DFT results

formula  symmetry  theory  ΔHf [eV atom⁻¹]
ZrRuPdGa  I-4m2  PET-OMat-S (machine-learned potential)  -0.6